Computed values

| crystal | system | method | remark | ²⁹Si isotropic hf coupling (A_xx + A_yy + A_zz)/3 [MHz] | silicon-29 dipolar hyperfine coupling constant (A∥ − A_iso)/2 [MHz] |
|---|---|---|---|---|---|
| Si (elemental silicon) | Ga–Fe defect pair (Ga_{Si}–Fe_{i}), charge +1, spin 2, about Cs symmetry, nucleus: Si with 4 Si at 2.35 to 2.42 Å and 1 Fe at 2.46 Å, 2.46 Å from the atom with the most spin, mean of 2 alike | PBEsol on HSE06 geometries | the isotropic part lacks core polarization | 1.77 | 1.18 |